revTPSS gives monoclinic Cs2GeSe4SnSr (space group Cm) (remark: doubtful) a hole mass (harmonic mean over directions) of 0.537 m_e.
TASK predicts that Sr2TeBr2 (space group R-3m) has a hole mass (harmonic mean over directions) of 0.885 m_e.
LDA predicts that In2SeS (space group Pmn21) has a hole mass (harmonic mean over directions) of 0.193 m_e.
OFR2 gives monoclinic PtS6SnTi (space group Cm) (remark: doubtful) a hole mass (harmonic mean over directions) of 0.559 m_e.